Simulation summary

PBE0-D3(BJ) predicts that gaseous SiCl4(NH2Me) has a min. d(Si-Cl) (central atom–ligand) of 2.087 Å, a maximum Si-Cl distance between the central atom and its ligands of 2.103 Å, a Si-N internuclear separation (center-ligand) of 2.067 Å, an IAO atomic charge at the Si center of 1.12 e and a Bader charge of the central Si atom of 2.95 e.
transition-state theory on ωB97M-V//r2SCAN+rVV10 with a CCSD(T) cluster correction gives the reaction N-SiH2I* + NH3 → N-SiH2(NH2)* + HI (co-reactant's ligand exchange; following N-H* + SiH2I2 → N-SiH2I* + HI; the grafted Si is bonded to one NH of the surface) on β-Si3N4(0001) with 6.0 NH2 and 6.0 NH per nm² (1.50 nm² cell) (remark: r2SCAN+rVV10 missed its lab check on barriers; the products lie above the transition state) a log₁₀ of the first-order rate constant for reaction from the adsorbed state, in s⁻¹, at 300 °C of 7.2 and a log₁₀ of the first-order rate constant for reaction from the adsorbed state, in s⁻¹, at 400 °C of 7.8.
DFT-HSE06 predicts that the As_O defect in C-type Y₂O₃ has a nearest-neighbour As–O distance, charge state +5 of 1.76 Å, a displacement of As from the lattice site in charge state +5 of 2.23 Å, a nearest-neighbour As–O distance, charge state +3 of 1.83 Å, a displacement of As from the lattice site in charge state +3 of 2.20 Å, a nearest-neighbour As–O distance, charge state +1 of 1.90 Å and a displacement of As from the lattice site in charge state +1 of 1.39 Å.
ωB97M-V//PBE0-D3(BJ) predicts that gaseous CoCp(CO)(thf) (thf: tetrahydrofuran) (remark: a ground state's spin is unsure) has an E_BS(M_S = 0) − E(S = 1) of 31.9 kJ/mol.
rev-vdW-DF2 gives dissociation of adsorbed cyclo[CH₂CH₂CH₂CH₂CH₂CH₂] into cyclo[CH₂CH₂CH₂CH₂CH₂CH]* and H* on Ru(101̄1) (remark: this method missed its lab check) an activation barrier relative to the adsorbed reactant of 0.56 eV and a saddle-point energy with respect to the gaseous reactant of -0.17 eV.
a collision-limit estimate on PBE0-D3(BJ) predicts that the gas-phase reaction [Zn(CF3)2]2 → 2 Zn(CF3)2 (remark: not checked against measurements; the dimer is a loose pair; at the collision or kT/h limit) has a log10 k_∞ (s⁻¹), upper bound, 200 °C of 13.0 and a log10 k_∞ (s⁻¹), upper bound, 300 °C of 13.1.
HSE06 at r2SCAN's lattice predicts that the N_O-Cl_O associate in alpha-Al₂O₃ (#167) (charge 0, C1 symmetry, local vibrational mode: the only one) (remark: its lab check passed, but had no case like this) has a harmonic wavenumber of 929 cm^-1.
DFT-r2SCAN predicts that an O atom (bonded to 1 In, 1 Ga and 1 Zn; 3.11 Å from the defect) at an O vacancy holding one H (charge +1; as H on metal; the missing O was bonded to 1 In and 2 Zn; nearest metals Zn at 2.0 Å, In at 2.1 Å, Zn at 2.3 Å, Ga at 2.8 Å and Ga at 3.0 Å) in a-InGaZnO₄ (remark: such values missed their lab check; a learned potential made the glass) has an oxygen-17 quadrupolar coupling C_Q of 5.25 MHz and a η_Q of 0.51.
PBEsol ΔSCF on r2SCAN+rVV10 geometries predicts that a Cl atom (in BClH2N; bonded to B) of the adsorbed product of the step O-BCl2* + NH3 → O-BCl(NH2)* + HCl (earlier: BCl3 binds at O-H and loses Cl as HCl) on (101) surface of α-cristobalite SiO₂ with a single-silanol density of 4.9 nm⁻² (0.61 nm⁻² coverage) (remark: its lab check passed, but had no case like this; the product may have lower forms) has a Cl 2p3/2 core-electron binding energy (CEBE) from the adsorbate-free substrate's vacuum level on a scale anchored to one measured line of 205.79 eV.
DFT-PBEsol predicts that Zr₉Pt₁₁ (#87) (crystal structure from r2SCAN) has a resistivity–mean free path product for transport along a, constant-λ approximation of 24.4 ×10⁻¹⁶ Ω m², a ρλ along the c axis at constant λ of 18.6 ×10⁻¹⁶ Ω m² and a ρλ (constant λ, from direction-averaged σ) of 22.1 ×10⁻¹⁶ Ω m².
BEEF-vdW on rescaled rev-vdW-DF2 geometries predicts that a single Cu-for-Mo substitution in the uppermost atomic plane of Mo(110) (remark: the same calculation in rev-vdW-DF2 missed its lab check on pure metals) has a formation energy of substitutional Cu on the Mo site (referenced to the elemental solids) of 0.08 eV and an impurity segregation energy, E(this site) − E(same site type 4.4 Å deep) of -1.00 eV.
HISS gives Cu on Si's site in 4H-SiC (P63mc) (on the hexagonal site of Si, net spin 2 μB at charge -1 and 1 μB at charge -2) (remark: such values missed their lab check) an E(q = -1, R_eq of q = -2) − E(q = -1, R_eq of q = -1) of 0.30 eV, a Huang-Rhys parameter for charge state -1, from the relaxed geometry of charge state -2 of 4.7, an effective phonon energy ħΩ in charge state -1, along the -1/-2 configuration coordinate of 54 meV, an E(q = -2, R_eq of q = -1) − E(q = -2, R_eq of q = -2) of 0.31 eV, a Huang-Rhys parameter for charge state -2, from the relaxed geometry of charge state -1 of 4.7 and an effective phonon energy ħΩ in charge state -2, along the -1/-2 configuration coordinate of 55 meV.
DFT-r2SCAN gives N_O in amorphous In-Ga-Zn-O (In:Ga:Zn = 4:1:1) (at an O site with original In–O bond lengths of 2.04, 2.09 and 2.12 Å) (remark: a learned potential made the glass; not checked against measurements, and a related check on crystals missed; the RPA puts such levels lower in energy; one site in one model) a (+/-) charge transition level below the CBM of 0.18 eV.
harmonic transition-state theory on RPBE//rev-vdW-DF2 gives the reaction Al(Me-amd)* → Al* + Me-amd* on Al-terminated θ-CuAl2(001) precovered with 8.2 N per nm² (1.46 nm² cell, Me-amd: N,N'-dimethylacetamidinate) (remark: the surface itself rearranges; the layer rearranges into a higher form than its reference, and a lower one may exist; an adsorbed atom has sunk below the surface; the saddle has no imaginary mode on a rigid slab; the search may have missed a lower arrangement of the layer; may include a further rebuilding of the surface; the barrier may be too low, as DFT didn't follow the whole path; DFT didn't follow the whole path) a lg(k_rev/s⁻¹) at 300 °C, site-normalised, unit coverages of 1.4.
ωB97M-V without VV10//ωB97X-D3(BJ) gives gaseous TeH(tBu) (name: (tert-butyl)hydridotellurium) a magnitude of the dipole moment of 1.49 D.
DFT-r2SCAN gives Si diffusing interstitially in Zr (#194) (remark: not checked against measurements; activation energies built on it missed their lab check) a migration barrier within the (001) plane of 0.62 eV and a barrier to long-range 3D migration of 0.77 eV.
r2SCAN+rVV10//rev-vdW-DF2 predicts that the reaction cyclo[CCCH2CH2CCHCH2CH]* → cyclo[CCCH2CH2CCCH2CH]* + H* on Rh(211) (remark: not checked against measurements; the slab's lower magnetic state isn't used) has a ΔE_rxn (species adsorbed separately) of -0.75 eV.
DFT-PBEsol predicts that Hg₂AsF₆ (#12) (crystal structure from r2SCAN, cell edges a, c, b in order of increasing length) (remark: without dispersion, so weakly bound layers or chains may lie too far apart) has a ρλ (constant λ, from direction-averaged σ) of 55.3 ×10⁻¹⁶ Ω m².
PBE0-D3(BJ)//ωB97X-D3(BJ) gives the gas-phase dissociative ionization e⁻ + SnCl3(NEt2) → SnCl3⁺ + NEt2 + 2 e⁻ (remark: not checked against measurements) a reaction threshold energy from thermochemistry at 0 K of 11.06 eV.
DFT-PBEsol predicts that the band of the Si-H stretch of SiH bonded to three Si (2 modes per cell) at the reacting site before the step Si-H* + HfBr4 → Si-HfBr3* + HBr on 2×1-reconstructed (100) face of silicon with one hydrogen atom chemisorbed on every dimer atom (cell area 1.2 nm²) (remark: not checked against measurements; rough, from few k-points) has an in-plane IR intensity per cell (x + y) of 38 km/mol.
HISS gives oxygen vacancy near the a-Al₂O₃/a-InGaZn₄O₇ interface (at a depth of 0.2 Å in amorphous Al₂O₃ from interface 1, with 1 Al, 1 Ga and 2 Zn nearest neighbors) (remark: one site in one model; a nearby site is lower; a lower state of another sort isn't counted; not converged with the cell's size; a lower structure may be missing; the same calculation in HSE06 missed its lab check) an effective electron correlation energy, U_eff, of the defect in charge state +1 of -0.41 eV.
DFT-r2SCAN gives Si diffusion via vacancies in Al₃Sc (#221) (occupying the Al lattice site, associated with a missing Al atom) a net Bader charge of the Si atom in the transition state of -1.64 e, a μ(Si) at the transition state of 0.0 Bohr magnetons, a saddle-point relaxation volume of -1.2 Å3, a nearest silicon-scandium distance at the transition state of 2.77 Å and a nearest silicon-aluminum distance at the transition state of 2.79 Å.
ωB97M-V//ωB97X-D3(BJ) gives the gas-phase dissociation RhMe(CO)⁺ → Rh(CO)⁺ + CH3 (remark: not checked against measurements; unsure, as CCSD(T) disagrees) a ΔE of dissociation at 0 K of 2.15 eV.
DFT-r2SCAN gives a Zn atom (bonded to 4 O at 1.89 to 2.13 Å) in amorphous In-Ga-Zn-O (In:Ga:Zn = 2:1:1) (quenched structure 5, no defects) (remark: such values missed their lab check; a learned potential made the glass) a ⁶⁷Zn quadrupole coupling constant (C_Q) of -25.6 MHz and a η_Q of 0.88.
r2SCAN+rVV10 gives the reaction PH2* → PH* + H* (decomposition of an adsorbed fragment; the group's H moves to a surface Si atom that is two bonds from its site, and its P atom bonds to a surface Si atom that is two bonds from its site) at the two atoms of one dimer (Si-PH2 and Ge-H) on Si(001) 2×1 surface without co-adsorbates (2.36 nm² surface cell) (remark: this method missed its lab check on barriers; a bare dimer is flat rather than buckled in some state; a spin crossing wasn't calculated; its electronic state is in doubt) a forward reaction barrier, E_a,fwd of 0.95 eV and a reverse barrier of 1.38 eV.
DFT-r2SCAN gives Ni_Ru substitution at the Σ3 (112)[11̄0] STGB in CsCl-type RuAl (solute coverage 1.15 atoms/nm²) (remark: the solute's site lies off the boundary plane) a smallest distance between an nickel atom and any aluminum atom of 2.53 Å, a smallest distance between an nickel atom and any ruthenium atom of 2.59 Å, a net atomic charge of the Ni solute from Bader analysis of -0.89 e and a solute-induced expansion normal to the boundary (relative to the clean boundary) of -0.02 Å.
rev-vdW-DF2 gives Ir(EtCp)(chd) adsorbed on Ir(111) (chd: 1,3-cyclohexadiene) (remark: this method missed its lab check on binding energies) a harmonic free energy of adsorption at 10 Pa and 200 °C of 0.13 eV, a harmonic free energy of adsorption at 10 Pa and 300 °C of 0.43 eV and a harmonic free energy of adsorption at 10 Pa and 400 °C of 0.73 eV.
DFT-r2SCAN gives migration of the B_Al–v_Al pair in w-AlN (path: the lowest for long-range travel within one plane, charge -3) (remark: a rival form or path lies close; not checked against measurements) a volume of migration, defined as +∂E_m/∂p of 0.8 Å3, a biaxial strain sensitivity of the activation energy for migration, (001) plane, tension positive of 27 meV/%, a min. dE_m/dε over orientations (uniaxial stress ∥ [100], tensile ε > 0) of -41 meV/% and an upper limit over orientations of the slope of hopping barrier versus tensile strain, uniaxial loading along [100] of 39 meV/%.
PBE0-D3(BJ) gives gaseous LiMe a magnitude of the dipole moment of 5.66 D, a HOMO level of -5.03 eV, a calculated energy difference between the LUMO and the HOMO of 3.95 eV, a ZPE of 87.2 kJ/mol, a standard molar entropy S°_m(298 K) of 226 J/(mol K) and a harmonic wavenumber of the most intense infrared absorption of 434 cm^-1.
DFT-r2SCAN gives an O atom (bonded to 4 In; 2.80 Å from the defect) at an O vacancy (charge +2; the missing O was bonded to 3 In and 1 Zn; nearest metals Zn at 2.5 Å, In at 2.6 Å, In at 2.7 Å, In at 2.7 Å and In at 3.0 Å) in a-InZnO (In:Zn = 5:1) (remark: not checked against measurements; a learned potential made the glass; without the cell's charged background, about 0.2 eV higher per unit of positive charge; with the core hole its sign may differ) an initial-state oxygen 1s core-electron binding energy minus its mean value in the film without defects of 1.19 eV and an initial-state oxygen 1s core-electron binding energy minus that of the same atom without the defect of 0.58 eV.
ωB97M-V/C-PCM//B3LYP-D4 predicts that the aqueous cleavage of the Si-O bond of Si(OH)3-OH by OH⁻ (3 further explicit waters, etchant at 1 mol/L, associative path) (remark: this method missed its lab check; the change with temperature is unreliable) has a per-bond log10 TST rate (rate in s⁻¹) for 1 M etchant at T = 80 °C of 5.6.
r2SCAN with HSE06 band edges predicts that the Liᵢ defect in zinc-blende BP (remark: a lower state may be missing) has a maximum stable charge state of 1 e and a lowest stable charge state q of 0.00 e.